Calculations on RhFe2Cr [I-4m2] with r²SCAN yield a formation energy per atom of 0.0 eV per atom.
With r²SCAN, we obtain for AuRbH2 [I4/mcm] a m_h* (ab plane) of 1.2 m_e and a m_h* along c of 0.40 m_e.
Calculations on TlK3Cs2F6 [C2/m] with HSE06 yield a calculated direct gap E_g^dir of 5.39 eV, a calculated band gap including spin-orbit coupling of 5.10 eV and a calculated lowest direct bandgap including spin-orbit interaction of 5.10 eV.
Calculations on Mg2IrSb [P63/mmc] with HSE06 yield a calculated bandgap of 0.0 eV.